DFT results

Calculations on YBiTe (I4/mmm) with r²SCAN+rVV10 yield a L* value of 69, a CIELAB a* of -7, a yellowness (b*) of -1 and a colour coordinate C* (CIELAB) of 8.